## (010) orthorhombic TiV₂C₂ surface in Immm, t_film = 8.0 Å
MACE-MPA-0 (machine-learned potential) results
surface energy: 2.64 J/m²

## (100) tetragonal Rb₂NaMnF₆ surface in I4/mmm, t_film = 8.8 Å
PET-OMat-S (machine-learned potential) results
surface energy: 0.36 J/m²